DFT results

pair of neutral K and Ru atoms in vacuum, spin-polarized (unrestricted), lowest state found; scalar-relativistic r2SCAN (remark: spin-contaminated, so the true ground state's may differ); N_α − N_β at R = 2 Å 1
Mg+Nb co-substituted ZrO2 with the tetragonal P42/nmc structure (cation-site fractions: 3.12% Mg, 6.25% Nb), zero stress, one Zr29Nb2MgO64 special quasirandom structure (SQS); LDA (remark: the same calculation in r2SCAN+rVV10 missed its lab check); orientationally averaged static dielectric constant, clamped cell 41.4; lowest eigenvalue of the clamped static dielectric tensor 21.6; intermediate principal static dielectric constant at constant strain 49.1; highest principal static relative permittivity at constant strain 53.5